La3Cu4Ge4 (Immm) by r²SCAN → mean La Bader volume 21.4 Å^3, mean Cu Bader volume 15.6 Å^3, mean Ge Bader volume 22.8 Å^3
CuMgIn₂Te₄ (I4̄2m) by r2SCAN+rVV10 → Te 5s-band center vs. E_F (occupied states) -12.51 eV, Te 5p orbital occupancy per atom 4.6, Te 5p-band center vs. E_F (occupied states) -4.06 eV
K3Ca2RuO6 (C2/m) by r²SCAN → distance between the nearest ruthenium and oxygen atoms 2.01 Å, distance between the nearest calcium and oxygen atoms 2.35 Å, distance between the nearest potassium and oxygen atoms 2.63 Å
Ca₃Pt₈Ge (R3m) by r²SCAN → Pt 5d orbital occupancy per atom 9.1, Pt 5d-band center vs. E_F (occupied states) -3.32 eV, Ge 4s orbital occupancy per atom 1.8, Ge 4s-band center vs. E_F (occupied states) -8.21 eV, Ge 4p orbital occupancy per atom 2.7, Ge 4p-band center vs. E_F (occupied states) -3.85 eV
TlAuH₂Cl₈ (P1̄) by r2SCAN+rVV10 → splitting of the top two valence bands 0.17 eV
SrMgPdCu (R3m) by r²SCAN → 400–700 nm absorption cross section per volume of a sphere in water in the small-particle limit 34 μm²/μm³, 700–1350 nm absorption cross section per volume of a sphere in water in the small-particle limit 6.6 μm²/μm³
Cd(HF₂)₂ (Fddd) by r²SCAN → principal component of the electric field gradient at the cadmium site 1.90 ×10²¹ V/m², asymmetry parameter of the electric field gradient at Cd 0.56, principal component of the electric field gradient at the hydrogen site 0.89 ×10²¹ V/m², asymmetry parameter of the electric field gradient at H 0.00, unsigned quadrupole coupling constant (QCC) of H 0.062 MHz, position of the highest-frequency peak in the hydrogen NQR spectrum 0.046 MHz
Sc₄Ru₃Si (P4/mmm) by r²SCAN → real part ε_1 of the complex permittivity for 633 nm light -0.39, ε_2 at 633 nm 16
Cs₃Ca₂US₆ (C2/m) by r2SCAN+rVV10 → conduction-band density-of-states effective mass 8.3 m₀, effective DOS N_c (T = 300 K) 6e+20 per cm³, separation between the lowest conduction band and the next one of the same spin 0.00 eV, spin splitting between the conduction band edges 0.39 eV, hole density-of-states effective mass 22 m₀, N_V (300 K) 2.6e+21 per cm³
Ca2RhTiO6 (P21/c) by r²SCAN → formation energy per atom -2.66 eV per atom
Ca₃Mg₂Ag₃ (P6₃/mcm) by r²SCAN → unscreened Drude ħω_p 4.01 eV, lowest unscreened intraband plasma energy over electric-field directions 3.89 eV, lowest plasmon energy 9.28 eV, −ε_1/ε_2 at 633 nm 1.4, solar absorptance of an opaque sample 25 %, visible light transmittance of a 10 nm film 41 %
Y₂MgNi₂ (Cmmm) by r²SCAN (remark: metallic, and in good metals electrons carry most of the heat) → ratio of bulk to shear moduli (K/G) 2.28, longitudinal acoustic velocity 4.52 km/s, transverse elastic wave velocity v_t 2.38 km/s, Debye-averaged speed of sound 2.66 km/s, Debye characteristic temperature 288 K, minimum lattice thermal conductivity κ_min 0.68 W/m·K